First-principles data

compound & symmetry & functional & remark & average volume per atom [Å³/atom] \\
\hline
intermetallic V₆ZnAu & Pm3̄, #200 & HSE06 & doubtful & 14 \\